compound & space group & case & functional & remark & result \\
\hline
Pb₃Mg₂S₄Se & No. 44 & (001) in-plane biaxial strain of +3% & rev-vdW-DF2 & - & directional harmonic mean hole mass ⟨1/mh*⟩⁻¹ 0.424 m0 \\
YScIn2N4 & P2/m & - & DFT (LDA) & doubtful & directional harmonic mean hole mass ⟨1/mh*⟩⁻¹ 0.409 m0 \\
indium aluminum gallium nitride (InAl₄GaN₆) & No. 156 & (101̄0) in-plane biaxial strain of +2% & DFT (LDA) & - & directional harmonic mean hole mass ⟨1/mh*⟩⁻¹ 0.740 m0; energy difference ΔE with respect to the unstrained lattice 10.31 meV per atom; mean in-plane stress σ∥ (positive = tensile) 7.413 GPa \\
Ca₆As₂Cl₃Br₃ & No. 47 & (001) in-plane biaxial strain of -4.5% & DFT (PBEsol) & - & directional harmonic mean hole mass ⟨1/mh*⟩⁻¹ 0.317 m0; energy difference ΔE with respect to the unstrained lattice 44.64 meV per atom; mean in-plane stress σ∥ (positive = tensile) -6.256 GPa \\
ordered Ga₀.₅Al₀.₅Sb & No. 156 & +1.5% uniaxial deformation along [112̄0] & PBE+D3 & - & directional harmonic mean hole mass ⟨1/mh*⟩⁻¹ 0.089 m0 \\
ZrSi3O8 & C2/m & - & DFT (PBE) & - & directional harmonic mean hole mass ⟨1/mh*⟩⁻¹ 1.616 m0 \\
Pb2HfTiO6 & P4mm & +0.75% biaxial strain in the (100) plane & PBEsol+U & - & directional harmonic mean hole mass ⟨1/mh*⟩⁻¹ 0.538 m0; energy difference ΔE with respect to the unstrained lattice 1.045 meV per atom; mean in-plane stress σ∥ (positive = tensile) 1.647 GPa \\
ordered Ge₀.₁₂₅Si₀.₈₇₅C & No. 156 & - & GFN1-xTB (tight binding) & - & directional harmonic mean hole mass ⟨1/mh*⟩⁻¹ 0.999 m0; shear modulus (VRH average) 132.0 GPa; VRH Young's modulus 324.4 GPa; elastic stiffness coefficient c11 389.7 GPa; elastic stiffness coefficient c12 122.0 GPa \\
indium aluminum arsenide (In₆AlAs₇) & No. 8 & - & r2SCAN+D3(BJ) & - & directional harmonic mean hole mass ⟨1/mh*⟩⁻¹ 0.069 m0 \\
hexagonal La₂O₃ & - & +2% uniaxial deformation along [0001] & r2SCAN+D3(BJ) & doubtful & directional harmonic mean hole mass ⟨1/mh*⟩⁻¹ 1.786 m0 \\
ordered Mg₀.₅Zn₀.₅O & No. 156 & +0.8% uniaxial deformation along [0001] & DFT (PBE) & - & directional harmonic mean hole mass ⟨1/mh*⟩⁻¹ 0.974 m0; energy difference ΔE with respect to the unstrained lattice 0.259 meV per atom; σ_uniaxial (tensile > 0) 0.974 GPa \\
cesium mercury fluoride (Cs₂HgF₄) & No. 139 & 2 GPa & GLLB-SC & - & directional harmonic mean hole mass ⟨1/mh*⟩⁻¹ 0.810 m0 \\